DFT results

r²SCAN + SOC predicts that CB electrons in SrPo in Fm-3m has a Seebeck coefficient S at T = 900 K and doping concentration 1e+18 cm⁻³ of -620 uV/K, a Seebeck coefficient S at T = 900 K and doping concentration 1e+19 cm⁻³ of -425 uV/K, a Seebeck coefficient S at T = 900 K and doping concentration 1e+20 cm⁻³ of -233 uV/K and a Seebeck coefficient S at T = 900 K and doping concentration 1e+21 cm⁻³ of -82 uV/K.
r²SCAN+rVV10 predicts that SnSeS in C2/m (at 600 K) has a phonon frequency below which 50% of the heat is carried for a grain size of 100 nm of 62 cm⁻¹ and a phonon frequency below which 90% of the heat is carried for a grain size of 100 nm of 118 cm⁻¹.
r²SCAN predicts that LiBaAs in P-6m2 has a Kurtz–Perry effective second-harmonic generation coefficient dKP of 31.7 pm/V, a maximum SHG coefficient d for parallel pump and harmonic polarizations of 46.0 pm/V and a Miller's delta of 0.089 pm/V.
r²SCAN + SOC gives CB electrons in RbVO3 in Pbcm (remark: The electrons are so heavy that they may hop rather than move in bands, which the calculation assumes) a Seebeck coefficient S at T = 600 K and doping concentration 1e+18 cm⁻³ of -821 uV/K, a Seebeck coefficient S at T = 600 K and doping concentration 1e+19 cm⁻³ of -622 uV/K, a Seebeck coefficient S at T = 600 K and doping concentration 1e+20 cm⁻³ of -424 uV/K and a Seebeck coefficient S at T = 600 K and doping concentration 1e+21 cm⁻³ of -227 uV/K.
r²SCAN+rVV10 predicts that BaSr3Sb2O in I4mm has a pressure coefficient dω/dp of the highest optical phonon of 13.3 cm-1/GPa, a mode Grüneisen parameter γ of the highest optical phonon of 1.97, a smallest Gruneisen parameter of phonon modes at 50 cm-1 and above of -0.72 and a bulk modulus of elasticity of 42 GPa.
r²SCAN + SOC gives valence-band holes in BiTeSe in C2/m (remark: The undoped crystal's own electrons and holes change the coefficient by 10 μV/K or more up to 10¹⁹ per cm³ at 300 K, up to 10²⁰ at 600 K and up to 10²⁰ at 900 K, and the second set's often at heavier doping and lower temperature too. Those values, of which some even have their sign reversed, hang on the gap, and on giving electrons and holes the same relaxation time. r2SCAN usually makes a gap too narrow. HSE06 gives these bands a gap of 0.04 eV) a Seebeck coefficient S at room temperature and doping concentration 1e+18 cm⁻³ of 135 uV/K, a Seebeck coefficient S at room temperature and doping concentration 1e+19 cm⁻³ of 250 uV/K, a Seebeck coefficient S at room temperature and doping concentration 1e+20 cm⁻³ of 152 uV/K and a Seebeck coefficient S at room temperature and doping concentration 1e+21 cm⁻³ of 54 uV/K.
r²SCAN gives Ag2ZrTeO6 in R-3 (calculated at 300 K) a phonon frequency below which 50% of the heat is carried of 87 cm⁻¹ and a phonon frequency below which 90% of the heat is carried of 210 cm⁻¹.
r²SCAN+rVV10 and r²SCAN gives Ag4HfTe4 in I-42m a position of the strongest infrared absorption band of 189 cm⁻¹, an intensity of the strongest IR band of 174 km/mol, a sum of IR intensities of 360 km/mol and a maximum polar LO phonon wavenumber of 195 cm⁻¹.
r²SCAN gives tetragonal Na3SbS4 in P-421c a Kurtz–Perry effective second-harmonic generation coefficient dKP of 11.9 pm/V, a maximum SHG coefficient d for parallel pump and harmonic polarizations of 16.3 pm/V and a Miller's delta of 0.339 pm/V.
r²SCAN gives AgCuCdSiS4 in I-4 an avg. on-site spring constant k of Ag of 52 N/m, an avg. on-site spring constant k of Cu of 60 N/m, an avg. on-site spring constant k of Cd of 83 N/m, an avg. on-site spring constant k of Si of 276 N/m and an avg. on-site spring constant k of S of 158 N/m.
r²SCAN+rVV10 gives ZrS3 in P21/m (calculated at 300 K) a lattice contribution to the thermal conductivity of 12 W m-1 K-1, a monoisotopic lattice thermal conductivity of 12 W m-1 K-1, a phonon thermal conductivity for a grain size of 100 nm of 6.8 W m-1 K-1, a lattice thermal diffusivity (D_lat) of 7.0 mm²/s, a volumetric heat capacity at constant volume of 1.75 MJ/(m³ K) and a Cv-weighted anharmonic phonon linewidth as % of frequency of 1.1.
r²SCAN predicts that Mg2RuH6 in Fm-3m has a theoretical direct gap Eg^dir of 3.51 eV.
r²SCAN gives Na4MgGe2Se6 in C2 (remark: signs depend on the cell's orientation) a piezoelectric coefficient d14 of -1.1 pC/N, a piezoelectric coefficient d16 of -3.7 pC/N, a piezoelectric coefficient d21 of 0.2 pC/N, a piezoelectric coefficient d22 of -1.0 pC/N, a piezoelectric coefficient d23 of 1.0 pC/N and a piezoelectric coefficient d25 of 1.6 pC/N.
r²SCAN gives Y2MoSiO8 in I-4 an electronic dielectric constant of 4.30, an ionic dielectric constant of 11.2, a refr. index of 2.07, a double refraction of 0.086, a reflectance in the transparent region below the gap of 0.122 and an αe of 17.4 Å³ per formula unit.
HSE06 + SOC gives valence-band holes in CaAgScF6 in P42nm (remark: The holes are so heavy that they may hop rather than move in bands, which the calculation assumes) a Seebeck coefficient S at T = 900 K and doping concentration 1e+18 cm⁻³ of 830 uV/K, a Seebeck coefficient S at T = 900 K and doping concentration 1e+19 cm⁻³ of 631 uV/K, a Seebeck coefficient S at T = 900 K and doping concentration 1e+20 cm⁻³ of 432 uV/K and a Seebeck coefficient S at T = 900 K and doping concentration 1e+21 cm⁻³ of 229 uV/K.
r²SCAN gives Ba2AlH7 in C2/c (calculated at 600 K) a lattice contribution to the thermal conductivity of 2.0 W m-1 K-1, a monoisotopic lattice thermal conductivity of 2.0 W m-1 K-1, a phonon thermal conductivity for a grain size of 100 nm of 1.6 W m-1 K-1, a lattice thermal diffusivity (D_lat) of 0.90 mm²/s, a volumetric heat capacity at constant volume of 2.23 MJ/(m³ K) and a Cv-weighted anharmonic phonon linewidth as % of frequency of 6.7.